formula  symmetry  system  method  remark  ω<sub>max</sub>(Γ) [cm-1]
lead cadmium tin telluride (PbCdSn<sub>2</sub>Te<sub>4</sub>)  P2/m  -2.4% [001] uniaxial strain  GGA-PBEsol  without LO-TO splitting  118